First-principles data

Formula & System & Functional & Reacting H-Cl distance at the transition state [Å] & Reacting Hf-O distance at the transition state [Å] & Reacting O-H distance at the transition state [Å] & Reacting Hf-Cl distance at the transition state [Å] \\
\hline
bare Ru(0001) surface & reaction [C4H11O3Si]H* + HfCl4 → [C4H11O3Si]HfCl3* + HCl at a full inhibitor layer of butyltrihydroxysilane (bound by Si(nBu)(OH)3 → SiC4H11O3* + ½ H2; 5.1 per nm²), simulation cell cross-section 1.57 nm² & r2SCAN+rVV10 & 1.33 & 2.00 & 1.73 & 2.85 \\